Formula  Space group  Case  Functional  Remark  Result
Ca2As2O7  Imma  -  r²SCAN  -  density 4.75 g/cm³; energy relative to competing phases 115 meV/atom; cohesive energy (E_coh) 4.87 eV atom⁻¹
Y2Mn2Cm2O5Te2F2  #5  -  r²SCAN  -  heat of formation -2.93 eV atom⁻¹
CuVF4  #1  -  r2SCAN+U  -  spin polarization ratio at the Fermi energy (absolute value) 82 %; energy of the lowest non-ferromagnetic order relative to the ferromagnetic state -5 meV per magnetic atom
Y2Te2S  #60  -  r2SCAN+rVV10  -  magnetic moment per atom 0.00 μ_B/atom
potassium aurate  #63  -  r²SCAN  -  compression modulus 36 GPa
Nb2V5  #191  -  r²SCAN  -  maximum local magnetic moment 0.58 μB; magnetization 0.00 T; spin polarization ratio at the Fermi energy (absolute value) 0.00 %
Fe2AlS4  Fd-3m  -  r²SCAN  the magnetic order is undecided  maximum local magnetic moment 3.64 μB; magnetization 0.00 T; spin polarization ratio at the Fermi energy (absolute value) 0.00 %
ZrB3  P6/mmm  -  r²SCAN  -  density 5.12 g/cm³; energy relative to competing phases 262 meV/atom; cohesive energy (E_coh) 6.60 eV atom⁻¹; DOS at the Fermi level 0.17 per eV per atom
Sb2SiS5  #14  -  r2SCAN+rVV10  -  heat of formation -0.43 eV atom⁻¹
K7BaFe8Se8S8  #115  -  r2SCAN+rVV10  -  heat of formation -0.96 eV atom⁻¹
yttrium phosphate  #115  no spin  r²SCAN  -  heat of formation -3.11 eV atom⁻¹
CuAuGa2Al2  #166  -  r²SCAN  -  density 7.41 g/cm³; energy relative to competing phases 42 meV/atom; cohesive energy (E_coh) 3.61 eV atom⁻¹; DOS at the Fermi level 0.28 per eV per atom
Ni2CuSi2  #63  -  r²SCAN  -  density 6.85 g/cm³; energy relative to competing phases 72 meV/atom; cohesive energy (E_coh) 4.82 eV atom⁻¹; DOS at the Fermi level 0.31 per eV per atom
Cu5V2O10  P-3m1  -  r2SCAN+U  the magnetic order is undecided  magnetic moment per atom 0.00 μ_B/atom
NaHgBi  #62  (210)-oriented surface  r2SCAN+rVV10  -  surface energy 0.39 J/m²
Sr2LuMn2FeO9  P-3c1  -  r2SCAN+U  -  maximum local magnetic moment 3.88 μB; magnetization 0.77 T; energy of the lowest non-ferromagnetic order relative to the ferromagnetic state 1 meV per magnetic atom